First-principles data

With DFT (PBE), we obtain for Hf$_2$NbO$_6$ (space group P-3m1) a near-Fermi-level density of states (DOS, window half-width ≈ 0.2 eV) of 0.686 states/eV per atom.
Calculations on InBr (space group Cmcm) with DFT (r2SCAN) yield an average electron effective mass of 0.25 m₀.
With hybrid DFT (HSE06), we obtain for PtAs2 (space group C2/c) (on the lattice of NiAs2) a computed energy gap of 1.04 eV. When unstrained PtAs2 (Pa-3) is measured, the band gap is 0.8 eV (thermal gap).
With DFT (PBEsol), we obtain for GaAlO$_3$ (space group R32) ([11-20]–[1-100] shear strain: +3%) an average nearest-neighbour interatomic distance of 1.881 angstrom, a shortest O–neighbor distance in the first coordination shell of 1.851 angstrom and a longest O–neighbour distance in the first coordination sphere of 2.098 angstrom.
With Stillinger-Weber (force field), we obtain for Zn$_8$Se$_7$Te (space group R3m) (+1.5% uniaxial deformation along [0001], cell otherwise fixed) a strain energy E$_s$ of 1.711 meV atom⁻¹ and a uniaxial stress σ (positive in tension) of 1.558 GPa.
Calculations on Sn2GeSi (space group Pmm2) with DFT (PBEsol) (remark: without LO-TO splitting) yield a highest optical phonon frequency at Γ of 341 cm⁻¹.
Calculations on CuAu-ordered Ga$_2$PAs with DFT (PBEsol) (remark: doubtful) yield a ⟨ε$_∞$⟩ of 12.23.
With DFT (PBEsol), we obtain for SnGe$_8$Si (space group Cm) (+3% equibiaxial strain in (001), other strain components zero) an average nearest-neighbour interatomic distance of 2.492 angstrom, a shortest Sn–neighbor distance in the first coordination shell of 2.635 angstrom and a longest Sn–neighbour distance in the first coordination sphere of 2.691 angstrom.
Calculations on Ir$_2$Ni$_2$SiGe$_3$ (space group Pm) with WC (remark: doubtful: the k-mesh, or the interpolation on it, may be too coarse) yield a near-Fermi-level density of states (DOS, window half-width ≈ 0.2 eV) of 0.319 states/eV per atom.
Calculations on VNbTe$_5$ (space group Amm2) with PET-OMat-S (machine-learned potential) yield a modulus of rigidity (Hill average) of 13.76 GPa, a Hill-averaged Young's modulus of 36.83 GPa, a Poisson's ratio from the Hill-averaged bulk and shear moduli of 0.339, a polycrystalline longitudinal sound velocity of 3.261 km s⁻¹, a S-wave velocity of the polycrystalline material of 1.611 km s⁻¹ and a Debye temperature (elastic) of 164.6 K.
With DFT (PBEsol), we obtain for TaSi (space group Cmmm) (remark: doubtful: it includes the strain energy of another functional's geometry) a formation energy of -0.30 eV per atom.
With DFT (PBEsol), we obtain for GaTlSe$_2$ (space group R-3m) a computed energy gap of 0.00 eV. As measured, GaTlSe2 (C2/c) has a band gap of 1.93 eV.